Calculated properties

r²SCAN+U run on MgAl2TiO6 (R3) finished: r2SCAN+U full-QHA orientation-averaged linear expansion coefficient α_L(300 K) = 7.1 10⁻⁶/K, fraction of the positive contribution to thermal expansion canceled by modes with negative Grüneisen parameters at 300 K (r2SCAN+U) = 0.00 %, r2SCAN+U lattice thermal conductivity divided by linear CTE at 300 K = 2.12 MW/m
r²SCAN+U run on ZnBeFe2Si2O8 (R3) finished: r2SCAN+U full-QHA orientation-averaged linear expansion coefficient α_L(300 K) = 1.5 10⁻⁶/K, fraction of the positive contribution to thermal expansion canceled by modes with negative Grüneisen parameters at 300 K (r2SCAN+U) = 51 %, thermoelastic relaxation strength Δ_TE (r2SCAN+U, T = 300 K) = 0.35 parts per thousand
r²SCAN+U run on delafossite copper scandium oxide (R-3m) finished: r2SCAN+U full-QHA orientation-averaged linear expansion coefficient α_L(300 K) = 4.1 10⁻⁶/K, fraction of the positive contribution to thermal expansion canceled by modes with negative Grüneisen parameters at 300 K (r2SCAN+U) = 31 %, r2SCAN+U minimum linear CTE over all directions at 300 K = 0.1 10⁻⁶/K, maximum eigenvalue of the thermal expansion tensor at 300 K calculated with r²SCAN+U = 5.9 10⁻⁶/K
r²SCAN+U run on TiTaO4 (P21/c) finished: r2SCAN+U full-QHA orientation-averaged linear expansion coefficient α_L(300 K) = 3.8 10⁻⁶/K, fraction of the positive contribution to thermal expansion canceled by modes with negative Grüneisen parameters at 300 K (r2SCAN+U) = 11 %, r2SCAN+U lattice thermal conductivity divided by linear CTE at 300 K = 2.92 MW/m
r²SCAN+U run on CuRhO2 (P63/mmc) finished: r2SCAN+U full-QHA orientation-averaged linear expansion coefficient α_L(300 K) = 4.1 10⁻⁶/K, fraction of the positive contribution to thermal expansion canceled by modes with negative Grüneisen parameters at 300 K (r2SCAN+U) = 6 %, r2SCAN+U minimum linear CTE over all directions at 300 K = 3.4 10⁻⁶/K, maximum eigenvalue of the thermal expansion tensor at 300 K calculated with r²SCAN+U = 4.3 10⁻⁶/K
r²SCAN+U run on CaMn2O3 (P-3m1) finished: r2SCAN+U full-QHA orientation-averaged linear expansion coefficient α_L(300 K) = 13.4 10⁻⁶/K, fraction of the positive contribution to thermal expansion canceled by modes with negative Grüneisen parameters at 300 K (r2SCAN+U) = 0.00 %
r²SCAN+U run on Mn2TiO6 (P42/mnm) finished: r2SCAN+U full-QHA orientation-averaged linear expansion coefficient α_L(300 K) = 5.2 10⁻⁶/K, fraction of the positive contribution to thermal expansion canceled by modes with negative Grüneisen parameters at 300 K (r2SCAN+U) = 3 %, r2SCAN+U lattice thermal conductivity divided by linear CTE at 300 K = 4.99 MW/m
r²SCAN+U run on Sm7Mo7O30 (R-3) finished: r2SCAN+U full-QHA orientation-averaged linear expansion coefficient α_L(300 K) = 7.5 10⁻⁶/K, fraction of the positive contribution to thermal expansion canceled by modes with negative Grüneisen parameters at 300 K (r2SCAN+U) = 0.00 %
r²SCAN+U run on Be3Fe2Si6O18 (P6/mcc) finished: r2SCAN+U full-QHA orientation-averaged linear expansion coefficient α_L(300 K) = -0.4 10⁻⁶/K, fraction of the positive contribution to thermal expansion canceled by modes with negative Grüneisen parameters at 300 K (r2SCAN+U) = 122 %, thermoelastic relaxation strength Δ_TE (r2SCAN+U, T = 300 K) = 0.04 parts per thousand
r²SCAN+U run on Mg15CoO16 (R-3m) finished: r2SCAN+U full-QHA orientation-averaged linear expansion coefficient α_L(300 K) = 11.4 10⁻⁶/K, fraction of the positive contribution to thermal expansion canceled by modes with negative Grüneisen parameters at 300 K (r2SCAN+U) = 0.00 %